First-principles data

When tetragonal PrGa5 [I4/mmm] (without spin polarization) is calculated with DFT-r2SCAN (remark: 4f levels left out), the theoretical bandgap is 0.00 eV.
We ran r2SCAN+rVV10 on tetragonal K2Na4Zn2O5 [P42/mnm] and found that its theoretical bandgap is 1.69 eV.
When trigonal Hf2Zr2O [P-3m1] is calculated with DFT-r2SCAN, the theoretical bandgap is 0.00 eV.
When SrIn2O4 [Pnma] is calculated with DFT-HSE06, the theoretical bandgap is 3.46 eV. Experimentally, it has a band gap of 3.6 eV (tunnel structure).
We ran optB86b-vdW on monoclinic TiTe3 [P21/m] and found that its theoretical bandgap is 0.00 eV.
We ran DFT-HSE06 on alpha-SrSiO3 and found that its theoretical bandgap is 6.40 eV.
We ran DFT-HSE06 on trigonal LiAg4F5 [P3m1] and found that its theoretical bandgap is 0.35 eV.
When trigonal Sr2GeO4 [P-3m1] is calculated with DFT-HSE06, the theoretical bandgap is 4.19 eV.
We ran DFT-HSE06 on orthorhombic CuSbS [Pnma] and found that its theoretical bandgap is 0.62 eV.
When triclinic Ca4Fe9O17 [P1] is calculated with r2SCAN+U, the theoretical bandgap is 0.34 eV.
We ran DFT-HSE06 on orthorhombic NaCuTiS3 [Pnma] and found that its theoretical bandgap is 0.96 eV.
We ran DFT-r2SCAN on monoclinic ZrSi2O6 [C2/c] and found that its theoretical bandgap is 5.57 eV.